compound & symmetry & system & theory & remark & result \\
\hline
3C-CSi & - & K_{Si}, charge +1, 2 unpaired electrons, no free-carrier scattering, 1e20 defects/cm³ & PBEsol (partly with r2SCAN force constants) + T-matrix and Boltzmann transport & the same calculation in r2SCAN missed its lab check on dopants that give free carriers; the defect's scattering is probably a little low; leaves out scattering by the defect's spin or reorientation & mode-averaged phonon-defect scattering rate at 2 THz with only the interatomic force constants (IFCs) perturbed 1.7 ns⁻¹; mode-averaged phonon-defect scattering rate at 3 THz with only the interatomic force constants (IFCs) perturbed 33 ns⁻¹; mode-averaged phonon-defect scattering rate at 4 THz with only the interatomic force constants (IFCs) perturbed 160 ns⁻¹; mode-averaged phonon-defect scattering rate at 6 THz with only the interatomic force constants (IFCs) perturbed 120 ns⁻¹; mode-averaged phonon-defect scattering rate at 8 THz with only the interatomic force constants (IFCs) perturbed 140 ns⁻¹; mode-averaged phonon-defect scattering rate at 12 THz with only the interatomic force constants (IFCs) perturbed 100 ns⁻¹ \\
GaInO₄Zn & #160 & Al_{Zn}, ordered model, charge +1, no free-carrier scattering, 1e20 defects/cm³ & PBEsol (partly with r2SCAN force constants) + T-matrix and Boltzmann transport & the same calculation in r2SCAN missed its lab check on dopants that give free carriers; the defect's scattering is probably a little low; the real, disordered material conducts heat much less well & mode-averaged phonon-defect scattering rate at 0.5 THz with only the interatomic force constants (IFCs) perturbed 0.0085 ns⁻¹; mode-averaged phonon-defect scattering rate at 1 THz with only the interatomic force constants (IFCs) perturbed 0.13 ns⁻¹; mode-averaged phonon-defect scattering rate at 1.5 THz with only the interatomic force constants (IFCs) perturbed 0.79 ns⁻¹; mode-averaged phonon-defect scattering rate at 2 THz with only the interatomic force constants (IFCs) perturbed 3.8 ns⁻¹; mode-averaged phonon-defect scattering rate at 3 THz with only the interatomic force constants (IFCs) perturbed 15 ns⁻¹; mode-averaged phonon-defect scattering rate at 4 THz with only the interatomic force constants (IFCs) perturbed 28 ns⁻¹ \\